DFT results

Si(nPr)(OMe)3 adsorbed on hydroxylated anatase TiO2(001), with 4.7 terminal OH per nm² (coverage 0.78 per nm², intact) was studied in r2SCAN+rVV10 (remark: not checked against measurements; the real surface's reconstruction is left out), where its adsorption energy (negative if bound) equals -1.74 eV.

An O atom (neighbours Zn at 2.02 Å (which has 4 O), In at 2.05 Å (5 O), In at 2.25 Å (5 O), In at 2.34 Å (6 O)) in amorphous-phase InGaZnO$_{4}$ (no defects, quench #5, broadening = 1 eV, energy calibrated to expt. ZnO peak) was studied in r2SCAN with a full core hole (remark: not checked against measurements; a learned potential made the glass), where its peak cross-section of the O K-edge absorption (1st of 4 peaks) equals 1.16 Mb, its peak cross-section of the O K-edge absorption (2nd of 4 peaks) equals 0.81 Mb, its peak cross-section of the O K-edge absorption (3rd of 4 peaks) equals 0.52 Mb and its peak cross-section of the O K-edge absorption (4th of 4 peaks) equals 0.44 Mb.

the reaction Al(Me-amd)(CH3)* → Al(Me-amd)* + CH3* on Ru(10-15) (Me-amd: N,N'-dimethylacetamidinate) was studied in harmonic transition-state theory on optB88-vdW//rev-vdW-DF2 (remark: the same calculation in rev-vdW-DF2 missed its lab check on barriers), where its log10 of the forward rate constant in s⁻¹ (200 °C) equals 12.6, its log10 of the forward rate constant in s⁻¹ (300 °C) equals 12.6, its log10 of the forward rate constant in s⁻¹ (400 °C) equals 12.6 and its log10 of the backward rate constant in s⁻¹ (300 °C, per site at unit coverages) equals 9.4.

An O atom (bonded to 3 In and 1 Zn; 3.07 Å from the defect) at interstitial H (charge -1; as a hydroxyl; nearest metals In at 2.5 Å, In at 2.6 Å, In at 2.6 Å, In at 2.7 Å and Zn at 3.4 Å) in amorphous In-Ga-Zn oxide (In:Ga:Zn = 5:1:3) was studied in r2SCAN (remark: such values missed their lab check; a learned potential made the glass; it may ionize in a larger cell; metals trap two of the electrons, and in HSE06 such forms are almost never as stable as charge +1; includes a lasting rearrangement of the glass), where its quadrupole coupling C_Q of ¹⁷O equals 1.88 MHz and its field-gradient asymmetry η equals 0.79.

the elementary step CH$_{3}$NC(CH$_{3}$)NCH* + * → CH$_{3}$NC(CH$_{3}$)N* + CH* on Al-terminated RuAl(100) was studied in r2SCAN+rVV10//rev-vdW-DF2 (remark: not checked against measurements; the program warned about an electronic state), where its reaction energy (each species adsorbed separately) equals -0.15 eV.

the reaction cyclo[C(CHCH3)CHCHCHCH]* → cyclo[C(CCH3)CHCHCHCH]* + H* on Si-terminated CoSi2(111) was studied in rev-vdW-DF2 (remark: not checked against measurements), where its reaction energy (each species adsorbed separately) equals 0.42 eV.

the reaction SiI2OH* → SiI2* + OH* on Ru/Si-terminated CsCl-type RuSi(110) was studied in rev-vdW-DF2, where its O-Si distance in the transition state (breaking bond) equals 2.64 Å, its magnitude of the transition state's imaginary frequency (rigid slab) equals 79 cm-1, its net Bader charge on the adsorbate in the transition state equals -0.44 e and its zero-point correction to the forward barrier equals -0.01 eV.

Within r2SCAN+rVV10, the reaction SiH2Cl2(g) → SiHCl2* + H* (dissociative adsorption) at the two atoms of one dimer (bare Si and bare Si) on clean Ge(001)-(2×1) with a top layer of Si (2.56 nm² slab cell) is found to have a zero-point correction to the activation barrier (from the adsorbed state) of -0.02 eV, a zero-point correction to the transition-state energy (relative to the separated reactants) of -0.01 eV, a zero-point correction to the adsorption energy before reaction of 0.00 eV and a zero-point correction to the reaction energy (from the separated reactants to the product) of 0.02 eV.

An O atom (bonded to 3 Ga; 2.21 Å from the defect) at an O vacancy (charge 0; the missing O was bonded to 3 Ga; nearest metals Ga at 1.4 Å, Ga at 1.5 Å, Ga at 2.3 Å, Ga at 3.2 Å and Ga at 3.6 Å) in amorphous-phase Ga$_{2}$O$_{3}$ was studied in HSE06 on r2SCAN geometries (remark: such values missed their lab check; a learned potential made the glass), where its quadrupole coupling C_Q of ¹⁷O equals 4.80 MHz.

Within r2SCAN ΔSCF on r2SCAN+rVV10 geometries, an N atom (in C6H18N3Sn; bonded to 2 C and Sn) of reacted Sn(NMe2)4 (split into C6H18N3Sn (on Ti) and C2H6N (on Ti)) on pristine TiN(100) (adsorption density 0.86 nm⁻²) (remark: its lab check passed, but had no case like this; other products may be lower) is found to have an initial-state part of the N 1s shift (relative to the substrate's own line) of -0.32 eV.

Within HSE06 on r2SCAN geometries, a Zn atom (bonded to 4 O at 1.91 to 2.07 Å) in amorphous In-Ga-Zn-O (In:Ga:Zn = 3:1:1) (undefected host, quenched structure no. 1) (remark: such values missed their lab check; a learned potential made the glass; the sign means little, as η is near 1) is found to have a quadrupole coupling C_Q of ⁶⁷Zn of -25.8 MHz.

Within B2GP-PLYP-D3(BJ)//ωB97X-D3(BJ), the gas-phase electron-impact dissociative ionization e + Re(O)H → ReH⁺ + O + 2e (remark: not checked against measurements; includes a large, rough spin-orbit shift; a ground state's spin is unsure) is found to have a thermochemical threshold energy at 0 K of 14.03 eV.

loss of one Cl atom from adsorbed SiCl$_{2}$N(CH$_{3}$)$_{2}$ to the surface, forming SiClN(CH$_{3}$)$_{2}$* and Cl*, on Si-terminated NbSi$_{2}$(10-12) was studied in harmonic transition-state theory on RPBE//rev-vdW-DF2, where its log10 of the forward rate constant in s⁻¹ (200 °C) equals 6.4, its log10 of the forward rate constant in s⁻¹ (300 °C) equals 7.5, its log10 of the forward rate constant in s⁻¹ (400 °C) equals 8.3 and its log10 of the backward rate constant in s⁻¹ (300 °C, per site at unit coverages) equals 6.0.

The reaction HfCl4 → HfCl3* + Cl* at a full inhibitor layer of ethanethiol (bound by EtSH + OH* → C2H5S* + H2O; 3.3 per nm²) on amorphous HfO$_{2}$ with 6.7×10¹⁴ OH/cm² (cell footprint 1.19 nm², gas pressure set to 10 Pa) was studied in transition-state theory on r2SCAN+rVV10 (remark: not checked against measurements; from a constrained structure, not a true saddle; one patch of a glass that a learned potential made; the product can fall back, so it assumes a further step that takes 1 s; the top may be a constrained point on the way into the layer; with estimated vibrations), where its log10 of the net rate per site in s⁻¹, ignoring competing reactions (150 °C) equals -2.1, its log10 of the net rate per site in s⁻¹, ignoring competing reactions (250 °C) equals -2.2 and its log10 of the net rate per site in s⁻¹, ignoring competing reactions (350 °C) equals -3.9.

EtSH adsorbed on α-cristobalite SiO2(101) with 4.9 single silanols per nm² (coverage 0.61 per nm², intact) was studied in r2SCAN+rVV10, where its shortest hydrogen bond (O-H···S, from the surface's H to the acceptor) equals 2.21 Å.

Ta(NH)Br$_{2}$* → TaNBr$_{2}$* + H* on the N-terminated ε-TaN(10-11) surface was studied in r2SCAN+rVV10//rev-vdW-DF2 (remark: this method puts whole depositions too far uphill), where its reaction energy (each species adsorbed separately) equals -0.74 eV.

Within a mean-field microkinetic model on r2SCAN+rVV10//rev-vdW-DF2 (worse than guessing on published processes), the thermal ALD process for NiSi$_{2}$ with Ni(CH$_{2}$CHCH$_{2}$)$_{2}$ as the first precursor and SiH$_{4}$ as the second reactant on Si-terminated NiSi$_{2}$(111) (doses: 10 Pa for 2 s then 100 Pa for 10 s, with 5 s purges) (remark: this model missed its lab check; growth from the precursor alone may be false; the model has no sink for the precursor's carbon, so any that stays limits growth; saturation is unsure, as dense layers rebuild the surface; self-limited growth, off the film's composition, with solid C favoured) is found to have a net Ni growth per cycle (200 °C) of 0.92 atoms/nm² and a net Si growth per cycle (200 °C) of 0.39 atoms/nm².

Within LC-ωPBE-D3(BJ)/SMD//B3LYP-D4 with no outer waters and a literature proton hydration energy, the dissociation of [Cu(C$_{6}$H$_{5}$N$_{3}$)(H$_{2}$O)$_{2}$]⁺ into [Cu(C$_{6}$H$_{4}$N$_{3}$)(H$_{2}$O)], H$_{2}$O and H⁺ in water (ligand, in any protonation state: benzotriazole) (remark: the same calculation in ωB97M-V/SMD missed its lab check; the method's mean absolute error on like measurements is 4.1 log units) is found to have a pKa at 25 °C of 7.3.

dissociative electron attachment to gas-phase BaI$_{2}$ yielding I⁻ and BaI was studied in r2SCAN-D4//ωB97X-D3(BJ) (remark: not checked against measurements), where its thermochemical threshold energy at 0 K equals 0.83 eV.

Si-vacancy-assisted migration of Si-site N in diamond cubic silicon (path: the lowest for long-range travel, charge -1) was studied in r2SCAN (remark: this method missed its lab check), where its migration barrier at a hydrostatic volume change of -1.5% equals 2.891 eV, its migration barrier at a hydrostatic volume change of +1.5% equals 2.741 eV, its migration barrier at +2% biaxial strain in the (001) plane in the most favourable orientation equals 2.590 eV, its migration barrier at -1% strain under uniaxial stress along [110] in the most favourable orientation equals 2.723 eV and its migration barrier at +1% strain under uniaxial stress along [110] in the most favourable orientation equals 2.716 eV.

Within HSE06, the $\mathrm{F_{i}}$ defect in c-indium oxide (charge 0, spin 1/2, about C1 symmetry, nucleus: In with 5 O at 2.11 to 2.21 Å and 1 F at 2.12 Å, 3.16 Å from the atom with the most spin) is found to have a quadrupole coupling eQVzz/h of ¹¹⁵In of 227 MHz, a field-gradient asymmetry η of 0.02, a net spin on the atom (in its Voronoi cell) of -0.002 electrons, a net s spin on the atom (in its PAW sphere) of -0.001 electrons and a net p spin on the atom (in its PAW sphere) of -0.001 electrons.

Within transition-state theory on optB88-vdW//r2SCAN+rVV10, MoF6 adsorbed on a full inhibitor layer of acetic acid (bound by AcOH + NH2* → C2H3O2* + NH3; 4.3 per nm²), less one molecule per cell, on a-Si$_{3}$N$_{4}$ with 4.3 NH$_{2}$/nm² and 4.3 NH/nm² (cell footprint 1.16 nm², gas pressure set to 10 Pa) (remark: not checked against measurements; one patch of a glass that a learned potential made; the slab has a lower form; with estimated vibrations) is found to have a log10 of the equilibrium fractional coverage by the intact molecule, ignoring reactions (400 °C) of -7.4.

Within r2SCAN, the asymmetric 51.7° grain boundary (6 -8 5)/(2 0 -1) (Σ25) in L12 Al3Sc (remark: not checked against measurements) is found to have a grain boundary energy of 1.1 J/m².

gaseous AlMe2(OPh)⁻ (doublet, anion of: dimethyl(phenoxo)aluminium) was studied in ωB97X-D3(BJ), where its Al-C distance (center to ligand) equals 2.006 Å, its Al-O distance equals 1.816 Å, its C-Al-C angle equals 112 degrees, its smallest C-Al-O angle equals 104 degrees and its largest C-Al-O angle equals 109 degrees.

tetragonal P42/nmc Hf$_{0.5}$Zr$_{0.5}$O$_{2}$ with Ti substituting 6.25% of the cations (lattice-matched to the polar phase's (111) plane under +3% biaxial strain, own minimum-energy orientation, cation disorder from a single Hf$_{15}$Zr$_{15}$Ti$_{2}$O$_{64}$ SQS) was studied in r2SCAN+rVV10 (remark: the tetragonal cell is distorted, and is tetragonal only on average), where its mean Bader charge of Ti equals 2.35 e, its mean Bader charge of Hf equals 2.73 e, its mean Bader charge of Zr equals 2.69 e and its mean Bader charge of O equals -1.34 e.

CuZr$_{2}$Si$_{4}$ in Cmcm (r2SCAN-optimized geometry with lattice parameters c < a < b) was studied in r2SCAN, where its product ρλ of resistivity and mean free path (constant mean free path, along a) equals 17.0 ×10⁻¹⁶ Ω m², its product ρλ of resistivity and mean free path (constant mean free path, along b) equals 51.2 ×10⁻¹⁶ Ω m², its product ρλ of resistivity and mean free path (constant mean free path, along c) equals 20.6 ×10⁻¹⁶ Ω m² and its product ρλ of resistivity and mean free path (constant mean free path, from the conductivity's mean over directions) equals 23.6 ×10⁻¹⁶ Ω m².

SiCl$_{2}$N(C(CH$_{3}$)(NCH$_{3}$))(CH$_{3}$)* on Ni-terminated δ-Ni$_{2}$Si(100) (b < a < c setting) was studied in rev-vdW-DF2, where its net Bader charge on the adsorbate equals -0.10 e, its work function change on adsorption (one adsorbate per 1.05 nm²) equals -0.83 eV and its highest harmonic wavenumber of the adsorbate equals 3062 cm-1.

Within ωB97M-V/SMD//B3LYP-D4 with no outer waters, the aqueous conversion of [La(OH)2(H2O)5]⁺ (distorted pentagonal bipyramidal, singlet) to [La(OH)2(H2O)3]⁺ (square pyramidal, singlet) (equation balanced using liquid H2O) (remark: not checked against measurements) is found to have a standard Gibbs energy change at 25 °C of -11.3 kJ/mol.

thermal AB-cycle ALD of WSi$_{2}$ (A = WCl$_{5}$, B = SiH$_{2}$Cl$_{2}$) on Si-terminated tetragonal WSi$_{2}$(112) (doses: 10 Pa for 2 s then 100 Pa for 10 s, with 5 s purges) was studied in a mean-field microkinetic model on optB88-vdW//rev-vdW-DF2 (worse than guessing on published processes) (remark: this model missed its lab check; some by-products' volatility is assumed; saturation is unsure, as dense layers rebuild the surface; a dose's limit may be the assumed depth at some temperatures), where its lowest temperature of the ALD window (scanned from 50 to 400 °C) equals 400 °C and its highest temperature of the ALD window (scanned from 50 to 400 °C) equals 400 °C.

A Ge atom (bonded to 4 I) of gaseous germanium tetraiodide (GeI4) (free gas-phase molecule) was studied in r2SCAN+rVV10, where its bond length Ge-I equals 2.51 Å.

A surface O atom (bonded to 2 Al, and to Hf of the adsorbate; accepting an H bond from O; 0.1 Å above the adsorbate-free surface's top heavy atom) beside the adsorbed product of the step O-H* + Hf(MeCp)2Me(OMe) → O-Hf(MeCp)2(OMe)* + CH4 on hydroxylated α-Al2O3(0001), with 15.3 bridging OH per nm² (coverage 0.73 per nm²) was studied in r2SCAN+rVV10 (remark: the product may have lower forms), where its shortest bond length O-Al equals 1.81 Å, its longest bond length O-Al equals 1.91 Å, its bond length O-Hf (to the adsorbate) equals 2.06 Å and its hydrogen-bond length from H to its acceptor (accepted from O) equals 2.23 Å.

a bilayer of α-In2Se3 (fourfold side up) on α-In2Se3 (fourfold side down) in AbBcA AcBbA stacking (vertical pressure P$_{z}$ = 4 GPa, site labels in bottom-up order, uppercase anions) was studied in r2SCAN+rVV10 (remark: not checked against measurements; a layer's own planes slip at some shifts, so it may keep its form only by symmetry), where its energy (enthalpy) relative to AbBcA BaCcB stacking equals 373.02 meV per unit cell and its interlayer spacing between the facing atomic planes equals 3.380 Å.